Computed values

Crystal	Case	Theory	Remark	Result
Lu,Ta:Hf₀.₅Zr₀.₅O₂, orthorhombic Pbcn, 6.25% Lu + 6.25% Ta on cation sites	fully relaxed Hf₁₄Zr₁₄Lu₂Ta₂O₆₄ supercell, one special quasi-random structure	r2SCAN meta-GGA	not checked against measurements	shortest axis of the pseudocubic unit cell 4.944 angstrom; b_pc (a_pc ≤ b_pc ≤ c_pc) 5.231 angstrom; longest pseudocubic lattice parameter 5.742 angstrom
elementary step SiBr₃I* + * → SiBr₃* + I* on Mo₃Si(110) with Si termination	-	rev-vdW-DF2	DFT didn't follow the whole path	transition-state Si–I bond length for the bond being broken 2.63 angstrom; absolute value of the transition-state imaginary frequency, frozen slab 34 cm-1; Bader charge on the adsorbate in the transition state (net) -0.21 e; zero-point energy correction to the forward activation energy -0.01 eV
α-cristobalite SiO₂(101) with 4.9 Q³ silanols/nm²	C atom (in C12H31MoN4; bonded to N and 3 C; C-N 1.44 Å, C-C 1.54 Å) of the adsorbed product of the step O-H* + Mo(NtBu)2(NMe2)2 → O-Mo(NtBu)(NHtBu)(NMe2)2*, at a coverage of 0.61/nm²	PBEsol ΔSCF on r2SCAN+rVV10 geometries	not checked against measurements; the product may have lower forms	core-level C 1s binding-energy shift (relative to C bonded to N and 3 C in gaseous Mo(NtBu)2(NMe2)2) 0.95 eV
extra Al atom in amorphous SiOₓ with x = 1.75	for q = +1, averaged over cells with only the lowest-energy site of each counted	r2SCAN meta-GGA	this method missed its lab check; the glass is a bond-switching model	first-neighbour distance of the Al atom 1.69 angstrom
C2H2 adsorbed on Ru(10-15)	-	r2SCAN+rVV10//rev-vdW-DF2	the same calculation in rev-vdW-DF2 missed its lab check	energy of adsorption (negative = exothermic) -3.65 eV; formation energy referenced to gas-phase CH₄ and H₂ 1.26 eV
dissociative attachment process e + PtCl₂ → Cl + PtCl⁻ in the gas phase	-	B2GP-PLYP-D3(BJ)//ωB97X-D3(BJ)	not checked against measurements	thermochemical threshold E_th(0 K) 1.11 eV
reaction Mo(HN(CH3)2)N* → MoN* + HN(CH3)2* on Mo/N-terminated β-Mo2N(001)	-	optB88-vdW//rev-vdW-DF2	the same calculation in rev-vdW-DF2 missed its lab check; the program warned about an electronic state	intrinsic activation energy of the surface step, from the adsorbed reactant 1.12 eV
gas-phase reaction SiH3(NMe2) → SiH4 + MeN=CH2	-	r2SCAN-D4//PBE0-D3(BJ)	not checked against measurements	ΔrH(298 K) 136.8 kJ/mol